r²SCAN+rVV10 run on Si(110) surface with each topmost Si atom bonded to one H atom, etch step (*Si)(*SiH)SiF2 → the surface without it + SiF2(g) (SiF2 leaving; once the site has reacted with 1 HF), 1.25 nm² cell finished: Si-Si distance at the transition state (a bond that the reaction breaks, shorter of two) = 2.40 Å, Si-Si distance at the transition state (a bond that the reaction breaks, longer of two) = 2.93 Å, lower limit for the imaginary reaction-coordinate frequency of the activated complex = 238 cm^-1
harmonic transition-state theory on optB88-vdW//rev-vdW-DF2 run on reaction Ru(chd)(CO)3* → Ru(cyclo[CH2CHCHCHCHCH])(CO)3* + H* on Ru(0001) precovered with 1.3 chd per nm², 1.59 nm² cell, chd: 1,3-cyclohexadiene (remark: the same calculation in rev-vdW-DF2 missed its lab check on clean surfaces' barriers; the search may have missed a lower arrangement of the layer; may be too fast, as any rise to the separated fragments isn't counted) finished: log10 of the rate constant of the forward reaction in s⁻¹ at 200 °C = 10.3, log10 of the rate constant of the forward reaction in s⁻¹ at 300 °C = 11.0, log10 of the rate constant of the forward reaction in s⁻¹ at 400 °C = 11.5, log₁₀ of the reaction probability per gas-surface collision at 300 °C, without blocking by the layer = 0.0
LC-ωPBE-D3(BJ)/SMD//B3LYP-D4 with no outer waters run on aqueous conversion of [Y(OH)3(H2O)4] (capped octahedral, singlet) to [Y(OH)3(H2O)3] (octahedral, singlet), balanced by liquid water (remark: not checked against measurements) finished: standard-state Gibbs free energy change (25 °C) = -23.2 kJ/mol
ωB97M-V//ωB97X-D3(BJ) run on gas-phase dissociative ionization e⁻ + AlMe(acac) → AlMe + acac⁺ (rearranged) + 2 e⁻, acac: acetylacetonato (remark: not checked against measurements) finished: reaction threshold energy from thermochemistry at 0 K = 12.14 eV
RPBE//rev-vdW-DF2 run on CCHCHCHCCC adsorbed on Al/Ni-terminated NiAl(110) (remark: the same calculation in rev-vdW-DF2 missed its lab check) finished: ΔE_form (ref. CH4(g) and H2(g)) = 12.29 eV
HISS run on O vacancy with added NH near the interface of amorphous Al2O3 on amorphous InGaZn4O7, 0.2 Å into the amorphous Al2O3 from interface 1 (remark: one site in one model; a metastable level in HSE06; the passivant doesn't stay bonded at the defect; the same calculation in HSE06 missed its lab check) finished: (+2/+1) charge transition level above the VBM of amorphous InGaZn4O7 = 1.48 eV, (+1/0) charge transition level above the VBM of amorphous InGaZn4O7 = 1.19 eV
r²SCAN run on bcc W(110) / Al-terminated θ-CuAl2(110) junction, listed from the bottom up, matched at 11:4 surface cells, strained by up to 2.3%, each crystal's close-packed rows turned from the last one's by 13° (remark: this method missed its lab check; an idealized interface; a lower structure may exist) finished: work of adhesion between lower W and upper CuAl2 = 3.61 J m-2
r²SCAN with spin–orbit coupling run on C14 SrMg2 in P6_3/mmc, No. 194, r2SCAN structure finished: resistivity–mean free path product for transport along a, constant-λ approximation = 19.7 ×10⁻¹⁶ Ω m², ρ₀λ product along c (constant mean free path approximation) = 21.9 ×10⁻¹⁶ Ω m², ρλ (constant λ, from direction-averaged σ) = 20.4 ×10⁻¹⁶ Ω m²
ωB97M-V/SMD//B3LYP-D4 run on second intermediate in the aqueous cleavage of the Si-O bond of SiF3-OSiH3 (a cluster model of SiO2) by HO2⁻ (keeping its O-O bond), 3 further explicit waters, etchant at 1 mol/L, associative path; at this point: adduct finished: Wiberg bond order between the central Si and the leaving O = 0.56, central Si atomic charge (IAO) = 1.93 e, IAO partial charge of the leaving oxygen atom = -1.02 e
HSE06 (partly with r²SCAN force constants) + T-matrix and Boltzmann transport run on 4H-SiC in P6_3mc, No. 186, Ca_Si defect, 4H polytype, quasi-cubic (k) Si site, charge -2, no free-carrier scattering, averaged over directions (remark: the same calculation in r2SCAN missed its lab check on dopants that give free carriers; the defect's scattering is probably a little low; from a small supercell, whose images affect the defect strongly) finished: defect concentration nd that lowers κL by 10% at 300 K = 1.9e+18 per cm³, defect concentration nd that lowers κL by 50% at 300 K = 5.3e+19 per cm³
r²SCAN run on amorphous In-Zn oxide (In:Zn = 1:1), O atom (bonded to 2 In and 2 Zn; 3.23 Å from the defect) at an O vacancy holding one H (charge +1; as H on metal; the missing O was bonded to 3 In and 1 Zn; nearest metals In at 2.0 Å, In at 2.3 Å, In at 2.5 Å, Zn at 2.6 Å and Zn at 2.6 Å) (remark: not checked against measurements; a learned potential made the glass; without the cell's charged background, about 0.2 eV higher per unit of positive charge; with the core hole its sign may differ) finished: O 1s BE shift (initial state only) vs. mean O BE of the defect-free film = 0.22 eV, initial-state ΔBE(O 1s) vs. the same atom without the defect = 0.07 eV
r²SCAN+rVV10 run on an adatom of I on free-standing monolayer 2H-WSe2 (remark: such values missed their lab check) finished: trap level Et − Ev (+/0) = -0.37 eV, trap depth Ec − Et (+/0) = 2.07 eV, (+1/0) charge transition level relative to the vacuum level = -5.71 eV, trap level Et − Ev (0/-) = 0.90 eV, trap depth Ec − Et (0/-) = 0.81 eV, (0/-1) charge transition level relative to the vacuum level = -4.45 eV